An ultrathin sheet of AgP2BiSe6 (ε_biax = -1.5% in plane) was studied in DFT-PBE (remark: doubtful), where its electron affinity equals 4.2 eV.
Hg2ZnSeTe2 (Imm2) was studied in DFT-PBEsol, where its ΔE_f equals -0.3 eV per atom.
Na (Im-3m) was studied in DFT-r2SCAN, where its average DOS within approximately ±0.2 eV of the Fermi level equals 0.454 states/eV per atom and its mean carrier speed at the Fermi energy equals 10.96 10⁵ m/s.
Li2NbAsO6 (R-3) was studied in DFT-PBE, where its ρ equals 4.671 g/cm3, its average nearest-neighbor distance equals 1.899 angstrom, its lattice parameter a equals 5.098 angstrom, its cell length c equals 13.16 angstrom and its average As-site bond length (6 nearest neighbors) equals 1.858 angstrom.
Within HSE06@PBE, InGa7Se7S (P3m1) (strained +2.25% in shear between [1-100] and [0001]) is found to have a computed E_g^dir of 1.607 eV.
spinel CdIn2O4 (Fd-3m) was studied in DFT-PBE, where its computed E_g^dir equals 0.956 eV.
Within DFT-PBEsol, Au3Zn3Ga2 (Amm2) (remark: doubtful) is found to have an average DOS within approximately ±0.2 eV of the Fermi level of 0.213 states/eV per atom.
Within DFT-PBEsol, K2Ge2Cl3Br3 (P-4m2) (remark: doubtful: the gap is so narrow that the bands may be inverted) is found to have a directionally averaged hole effective mass (harmonic mean) of 0.029 m_0.